compound & space group & case & method & remark & result \\
\hline
clean α-quartz SiO2(0001), its surface capped by siloxane (Si-O-Si) bridges & - & band of the rock of CH3 bonded to N (the 2nd highest in wavenumber of 4 such; one mode per cell) at the reacting site after the step SiMe3(NMe2) → SiMe3* + NMe2*, A_cell = 1.4 nm² & DFT-PBEsol & not checked against measurements; the product may have lower forms & IR band intensity per simulation cell (electric field along the surface normal) 1.1 km/mol \\
extra O atom at an interstitial site near the amorphous Al2O3/amorphous InGa3Zn2O8 interface & - & 2.2 Å into the amorphous InGa3Zn2O8 layer from interface #1, charge-+2 geometry bonded to 1 Al + 1 In + 1 Zn, charge--2 geometry bonded to 2 Al + 1 Ga + 1 Zn & DFT-HSE06 & one site in one model & net spin magnetic moment in charge state 0 0.00 μB; nearest-neighbour distance of the O atom (O–O), q = 0 1.491 Å; IAO atomic charge of O for the defect in charge state 0 -0.49 e \\
beta-silicon nitride & P6_3/m, No. 176 & C-vacancy pair (C(Si)–V(N)), at the N site with 3 Si neighbors (average distance 1.73 Å), spin moment 1 μB in the +2 charge state and 0 μB in the +1 charge state & HISS & one charge is never the lowest (negative U) & ΔQ (+2/+1) 2.89 amu^½ Å; max. atomic displacement, +2/+1 0.36 Å \\
indium gallium oxide (amorphous, 1 In per 2 Ga) & - & In atom (bonded to 6 O; 3.86 Å from the defect) at an O vacancy holding two H (charge 0; as two H on metals; the missing O was bonded to 3 Ga; nearest metals Ga at 1.9 Å, Ga at 2.3 Å, Ga at 2.7 Å, Ga at 3.0 Å and Ga at 3.3 Å) & DFT-r2SCAN & such values missed their lab check, which had only other elements; a learned potential made the glass; includes a lasting rearrangement of the glass & ¹¹⁵In C_Q 205 MHz; electric-field-gradient (EFG) asymmetry η 0.53 \\
perovskite-phase BaZrO3 with 1 scandium and 1 niobium co-substituted for zirconium in every 8 formula units & - & lowest-energy configuration found, zero stress, space group C2/m, pseudocubic axes with a ≤ b ≤ c & DFT (LDA) & the same calculation in r2SCAN+rVV10 missed its lab check & ω_soft (E ∥ a) 115 1/cm; soft-mode frequency ω_s in the b direction 106 1/cm; c-axis soft-mode frequency 106 1/cm; a-axis soft-mode contribution normalized to the a-axis ionic dielectric constant 0.36; relative contribution of the soft mode to the lattice dielectric constant along b 0.30; Δε_soft/ε_ion along c 0.30 \\
Si(111) with a full layer of Cl, one on each top Si atom & - & etch step Cl(g) → Cl (on the site's own Si), with the surface's Si-Si and Si-Si (the named bond) parted, and Si-Cl formed (the first reaction of Cl• near the Si-Si back bond of (*Si)2SiCl2; once the site has reacted with 1 Cl2), A = 1.15 nm² per surface cell & r2SCAN+rVV10 & not checked against measurements; an adsorbed atom starts beneath the surface; includes the strain of a crowded layer; without the halogen atom's spin-orbit coupling & E_ads of the reactant prior to reaction (more negative = stronger binding) -0.40 eV \\
Ru(0001), with a quarter layer of O in hcp hollows (2×2) & - & C atom (in C13H17HfO; bonded to H, 2 C and Hf; one of 8 alike) of reacted Hf(MeCp)2Me(OMe) (split into C13H17HfO (on O) and CH3 (on Ru)), coverage 0.57 per nm² & r2SCAN on r2SCAN+rVV10 geometries & other products may be lower; a charge-transfer final state, so the main line may lie higher & Bader charge of C with the core hole (hole charge included) -1.31 e; core-hole-induced increase in the adsorbate's Bader electron count (overestimates CT) 0.44 \\
hafnium disilicide & Cmcm, No. 63 & C49-type, c < a < b, uniaxial tensile stress along [001], other stress components zero & DFT-r2SCAN & past the first instability in r2SCAN & true tensile stress σ at ε = 12.5% 20.0 GPa; true tensile stress σ at ε = 15% 22.7 GPa; true tensile stress σ at ε = 17.5% 25.2 GPa; true tensile stress σ at ε = 20% 26.6 GPa; true tensile stress σ at ε = 22.5% 27.8 GPa; true tensile stress σ at ε = 25% 28.2 GPa \\
initially bare ZrN(100), after adsorbing 1.2 S per nm² & - & 0.84 nm² cell & r2SCAN+rVV10 & from a provisional projection & ⟨ICOHP⟩ of S–Zr bonds, added S bound to 2 Zr -3.98 eV; ICOBI-derived mean bond order of S–Zr bonds formed by added S having 2 Zr in the first coordination shell 0.83 \\
decomposition of surface-bound Co(CH2CHCH2)(CO)3 to surface-bound Co(CH2CHCH)(CO)3 and hydrogen adatom on Co(0001) & - & - & harmonic transition-state theory on r2SCAN+rVV10//rev-vdW-DF2 & the same calculation in rev-vdW-DF2 missed its lab check on barriers; its magnetic state may differ from rev-vdW-DF2's; it probably has a faster way to split & log10 k_b (s⁻¹ per site, unit coverages) at 300 °C 1.5; log₁₀ of the surface reaction probability per collision from the gas phase at 300 °C 0.0 \\
a Si dangling bond (backed by three Si) with added F near the interface of HfSiO4 on Si(001) & - & 0.7 Å into the Si from interface 1, the upper (001) face of Si against HfSiO4 & HISS & one site in one model; the site was built around H, so may be tight; a lower structure may be missing; not checked against measurements & binding energy E_b referenced to an isolated F atom, positive for a bound state, with the defect charge unchanged at 0 5.59 eV; binding energy E_b with respect to a free F atom (E_F at the Si VBM, E_b > 0 if bound) 5.35 eV; E_b vs. free F atom (E_F at Si midgap, positive if bound) 5.59 eV; dissociation energy to release a free F atom with the Fermi level at the CBM of Si (positive if bound) 5.48 eV \\
pristine (010) facet of Pnma NiSi (smallest lattice constant b) & - & surface Si atom (bonded to 4 Ni, and to S of the adsorbate; level with the adsorbate-free surface's top heavy atom) beside reacted BuSH (split into C4H9S (on Si) and H (on Si)), coverage = 0.89/nm2 & r2SCAN+rVV10 & the thin slab distorts; the surface is metastable, as it has a lower form; other products may be lower & shortest Si-Ni bond distance 2.27 Å; maximum Si–Ni bond length 2.34 Å; d(Si–S_ads) 2.34 Å \\
the aqueous cleavage of the Si-N bond of Si(NH2)F2-NHSiH3 (a cluster model of silicon nitride) by H2PO4⁻ & - & 3 further explicit waters, etchant at 1 mol/L, an alternative to the lowest path found, associative path & ωB97M-V/SMD//B3LYP-D4 & this method missed its lab check; the vibrations don't confirm a saddle; ωB97M-V's Si-N barriers are far below those from measured etch rates & effective activation Gibbs energy at 25 °C (maximum rise above the lowest preceding minimum, reactants included) 33.3 kJ/mol \\
gallium solute at the Σ9 (221)[1-10] coincidence-site-lattice symmetric tilt boundary in bcc molybdenum & - & solute at the Mo site with the most free volume, 1 atom per 0.89 nm² & DFT-r2SCAN & this method missed its lab check & E_seg relative to a substitutional site in bulk Mo (negative if bound) -0.31 eV \\
MgZn7Se8 & F-43m, No. 216 & Na interstitial, ordered structure, atoms exchanged with the bulk elements & DFT-HSE06 & a lower state may be missing; not checked against measurements & midgap formation energy -0.19 eV; favoured charge state with the Fermi energy at the middle of the band gap 1 e; formation energy (charge +1, Fermi level at VBM) -1.44 eV \\
Al/F co-substituted polar orthorhombic Hf0.5Zr0.5O2, Al at 6.25% of the cation sublattice and F at 3.12% of the anion sublattice & - & zero external stress, random alloy modelled by one Hf15Zr15Al2O62F2 SQS & DFT-r2SCAN & not checked against measurements & B_VRH 194 GPa; shear modulus (Voigt–Reuss–Hill average) 100 GPa \\
(1-102) face of alpha-phase Al2O3, hydroxylated to 4.1 terminally bound and 4.1 bridge-bonded OH per nm² & - & surface Al atom (bonded to 5 O, and to Cl of the adsorbate; 1.6 Å below the adsorbate-free surface's top heavy atom) beside reacted SiH2Cl2 (split into ClH2Si (on O) and Cl (on Al)), coverage = 0.82/nm2 & HSE06 ΔSCF on r2SCAN+rVV10 geometries & its lab check passed, but had no case like this; other products may be lower & Al 2p3/2 CLS relative to the substrate component 0.35 eV \\
amorphous In-Ga-Zn-O (In:Ga:Zn = 1:3:6) & - & Zn atom (bonded to 4 O at 1.93 to 2.11 Å), no defects, quench #8 & r2SCAN with semicore states & such values missed their lab check; a learned potential made the glass & C_Q(⁶⁷Zn) -24.6 MHz \\
180°-twisted heterobilayer of MgCl2 atop PtSe2 with the stacking sequence AbC AcB & - & stacking listed bottom to top, anions in uppercase, layers strained to a common in-plane lattice constant & rev-vdW-DF2 & not checked against measurements & potential step (top vacuum minus bottom vacuum) 206.2 mV; interlayer shear mode frequency in the rigid-layer approximation 17.1 1/cm; interlayer breathing mode frequency in the rigid-layer approximation 32.7 1/cm \\
EtSH adsorbed on InP(100)-(2×2), ending in P dimers with one H each & - & adsorbed without dissociation, 0.72/nm² & r2SCAN+rVV10 & not checked against measurements & electronic adsorption energy ΔE_ads, exothermic negative -0.54 eV \\
T-phase (P42/nmc) HfO2 (001) film with 4 layers of metal ions and vacuum on both sides & - & both surfaces with 2 × (2 F in place of one O) per 25 Å² cell each, indexed to a 3.6 Å × 3.6 Å × 5.2 Å cell & LDA on r2SCAN+rVV10 geometries & not checked against measurements; the film left that phase as it relaxed, and what it became depends on the search & formation energy relative to bulk monoclinic P21/c and gas-phase HF and H2O at 0 K -502.5 meV per cation \\
intermediate in the aqueous cleavage of the Si-O bond of Si(SiH3)3-OH (a cluster model of silicon) by water & - & 3 further explicit waters, in pure water, associative path; at this point: adduct & ωB97M-V/SMD//B3LYP-D4 & - & Wiberg index of the scissile Si–O bond to the leaving group 0.62; intrinsic atomic orbital (IAO) charge on the Si center 0.76 e; IAO partial charge of the leaving oxygen atom -0.87 e \\
the aqueous cleavage of the Ti-O bond of Ti(OSiH3)2(OH)-OSiH3 (a cluster model of a silicate of Ti) by HF & - & 3 further explicit waters, etchant at 1 mol/L, a path on which the metal first binds the new group & ωB97M-V/SMD//B3LYP-D4 & this method missed its lab check; includes the metal's uptake of water; the metal may hold too few waters; forms with a further bridge, which can be much lower, were left out & Gibbs free energy of association of the separated reactants into the reactant complex at 25 °C 4.4 kJ/mol; Gibbs free energy of the first transition state (Ti-F bond formation and H transfer) relative to the separated reactants at 25 °C 31.8 kJ/mol; relative free energy ΔG of IM1 at 25 °C (bond still intact, new ligand other than water at the metal centre, separated reactants taken as zero) -33.3 kJ/mol; ΔG of TS2 vs. separated reactants (H transfer, 25 °C) 15.0 kJ/mol; Gibbs energy of the 2nd intermediate with respect to the infinitely separated reactants at 25 °C (bond retained, new group other than water coordinated to the metal) -8.2 kJ/mol; Gibbs free energy of TS3 (Ti-O bond cleavage) relative to the separated reactants at 25 °C 18.5 kJ/mol \\
zinc oxide & - & Ag-vacancy pair (Ag(Zn)–V(Zn)), net magnetization 1 μB (q = 0), 0 μB (q = -1) & HISS & a lower electronic state was found; such barriers missed their lab check, and real ones can be far lower & classical barrier for electron capture at charge state 0 (configuration-coordinate diagram) 0.29 eV; Marcus electron-capture barrier, q = 0 0.36 eV; E_b (Marcus), hole capture, q = -1 0.01 eV \\